Computed values

Formula	System	Functional	Remark	Electromechanical coupling coefficient k_t² [%]
wurtzite Al0.75Sc0.25N with Ga on 16.7% of the cation sites	stress-free, one quasi-random Al28Sc12Ga8N48 cell	HSE06	the same calculation in r2SCAN+rVV10 missed its lab check	13.1
wurtzite AlN with substitutional Zn (2.08% of cations) and substitutional O (2.08% of anions)	0 GPa, Al47ZnN47O quasirandom supercell, single configuration	LDA	the same calculation in r2SCAN+rVV10 missed its lab check	7.9
wurtzite Al0.67Sc0.33N with Zn on 8.33% of the cation sites and Hf on 8.33% of the cation sites	stress-free, one quasi-random Al24Sc16Hf4Zn4N48 cell	r²SCAN	the same calculation in r2SCAN+rVV10 missed its lab check; functionals disagree widely	27.8
wurtzite Al0.75Sc0.25N with substitutional Si (2.08% of cations) and substitutional C (2.08% of anions)	0 GPa, Al35Sc12SiCN47 quasirandom supercell, single configuration	LDA	the same calculation in r2SCAN+rVV10 missed its lab check	20.4
magnesium- and niobium-codoped wurtzite GaN, with 4.17% and 2.08% of cation sites occupied, respectively	0 GPa, Ga45Mg2NbN48 quasirandom supercell, single configuration	r2SCAN+rVV10	not checked against measurements	2.0
wurtzite ZnO alloyed with Be at 25% of the cation sites	(0001) film, -2% epitaxial strain, one Zn36Be12O48 SQS supercell	r²SCAN	not checked against measurements; linear only in small strains	1.5
magnesium- and germanium-codoped wurtzite GaN, with 8.33% and 8.33% of cation sites occupied, respectively	0 GPa, Ga40Mg4Ge4N48 quasirandom supercell, single configuration	r2SCAN+rVV10	not checked against measurements	1.9
wurtzite Al0.67Sc0.33N alloyed with Y at 16.7% of the cation sites	(0001) film, +1% epitaxial strain, one Al24Sc16Y8N48 SQS supercell	r2SCAN+rVV10	this method missed its lab check	30.9
wurtzite GaN alloyed with Gd at 16.7% of the cation sites	(0001) film, +2% epitaxial strain, one Ga40Gd8N48 SQS supercell	r²SCAN	not checked against measurements	6.8
wurtzite AlN alloyed with Gd at 16.7% of the cation sites	(0001) film, -1% epitaxial strain, one Al40Gd8N48 SQS supercell	r2SCAN+rVV10	this method missed its lab check	5.7
wurtzite AlN alloyed with B at 8.33% of the cation sites	(0001) film, -2% epitaxial strain, one Al44B4N48 SQS supercell	LDA	the same calculation in r2SCAN+rVV10 missed its lab check	3.4
Al0.75Sc0.25N (wurtzite), O content 6.25% of anion sites, compensating cation vacancies 2.08% of cation sites	(0001) film, +2% epitaxial strain, one Al35Sc12N45O3 SQS supercell	r²SCAN	the same calculation in r2SCAN+rVV10 missed its lab check	21.4
wurtzite AlN with charge-compensating vacancies on 2.08% of cation sites and 2.08% of N sites	fully relaxed Al47N47 supercell	LDA	the same calculation in r2SCAN+rVV10 missed its lab check	8.6
wurtzite Al0.67Sc0.33N with substitutional Be (4.17% of cations) and substitutional O (4.17% of anions)	0 GPa, Al30Sc16Be2N46O2 quasirandom supercell, single configuration	HSE06	the same calculation in r2SCAN+rVV10 missed its lab check	22.3
Sc-doped wurtzite AlN (41.7% of cations replaced), dopants in full columns along [0001]	fully relaxed Al28Sc20N48 supercell	r²SCAN	the same calculation in r2SCAN+rVV10 missed its lab check	25.3
wurtzite AlN alloyed with Lu at 16.7% of the cation sites	(0001) film, +1% epitaxial strain, one Al40Lu8N48 SQS supercell	r2SCAN+rVV10	this method missed its lab check	14.2